Computed values

m-ZrO2, Cd substituting for Zr (Cd(Zr)), in the growth that favours it most by r2SCAN with HSE06 band edges (remark: further charges may be stable) -> defect formation energy at mid-gap 0.68 eV